formula & space group & case & method & remark & energy change ΔE on forming the pair from isolated defects [eV] \\
\hline
hexagonal Sc$_{9}$SbGe$_{6}$ & P$\bar{6}$ & small pair separation & HSE12 & doubtful: it includes the strain energy of another functional's geometry & 0.526 \\
Hg7BiO8 & Cm & close pair & PET-MAD-S 1.6+D3(BJ) (machine-learned potential) & - & 0.032 \\
monoclinic Ta$_{9}$Zn$_{2}$Pd$_{25}$ & C2 & long dopant–dopant distance & PET-OMAD-S (machine-learned potential) & - & 0.288 \\
triclinic Mg$_{9}$AlPd$_{4}$Cu$_{2}$ & P1 & long dopant–dopant distance & DFT (r2SCAN) & doubtful: the reference from which the result counts may be unsound & 0.115 \\
Ta4BiS7 & Cm & middle pair & rVV10 & doubtful: the reference from which the result counts may be unsound & 0.095 \\
LuIn8As9 & Cm & middle pair & DFT (r2SCAN) & - & -0.022 \\
triclinic In$_{2}$Ga$_{6}$AsSe$_{7}$ & P1 & pair arrangement: intermediate & rVV10 & doubtful: the reference from which the result counts may be unsound & 0.019 \\
monoclinic Nb$_{5}$PdSe$_{8}$ & Pm & pair arrangement: intermediate & HISS & doubtful: it includes the strain energy of another functional's geometry & 0.468 \\
triclinic Rb$_{5}$SrK$_{2}$Zn$_{4}$Ge$_{4}$ & P1 & small pair separation & DFT (PBEsol) & doubtful: the reference from which the result counts may be unsound & -0.122 \\
trigonal SnPd$_{7}$Te$_{8}$ & P3m1 & small pair separation & DFT (PBEsol) & doubtful & -0.100 \\
cubic Mn$_{7}$FeAl$_{8}$ & Fd$\bar{3}$m & long dopant–dopant distance & SOGGA11 & doubtful: it includes the strain energy of another functional's geometry & 0.161 \\
triclinic Sr$_{5}$LuO$_{12}$ & P1 & pair arrangement: intermediate & DFT (PBEsol) & doubtful: the cells may differ in a second way, such as a distortion that only some of them made, so their differences needn't come from the stated change & -1.261 \\
tetragonal Hf$_{7}$NbRh$_{2}$Zn$_{2}$ & P4mm & pair arrangement: intermediate & GAM & doubtful: it includes the strain energy of another functional's geometry & 0.020 \\
monoclinic In$_{4}$Ga$_{2}$B$_{2}$As$_{7}$N & Cm & long dopant–dopant distance & r²SCAN+D3(BJ) & doubtful: the reference from which the result counts may be unsound & -0.162 \\
triclinic Rh$_{9}$BiP$_{5}$ & P1 & small pair separation & DFT (r2SCAN) & doubtful: it includes the strain energy of another functional's geometry & 0.816 \\
monoclinic Ga$_{7}$SeN$_{8}$ & Cm & long dopant–dopant distance & DFT (r2SCAN) & - & -0.604 \\